DFT results

When an indium monovacancy in monoclinic IGZO in P2/m (Ga and Zn ordered in rows, charge 0, spin 1/2, on the In site with 6 O at a mean 2.19 Å, about C1 symmetry, nucleus: In with 6 O at 2.08 to 2.41 Å, 2.41 Å from the atom with the most spin) is calculated with r²SCAN on HSE06 geometries (remark: the state is in doubt; the isotropic part lacks core polarization), the ¹¹⁵In isotropic hyperfine constant is -28.5 MHz and the anisotropic ¹¹⁵In hyperfine interaction constant b (A∥ = a + 2b) is -0.93 MHz.